Computed values

r²SCAN0 run on LaSbS2Br2 in P21/c finished: theoretical band gap = 4.05 eV
vdW-DF3-opt2 run on CeN (cerium mononitride) in Fm3̄m finished: lattice constant a = 5.027 Å; vs experiment: a = 5.021 Å (B1)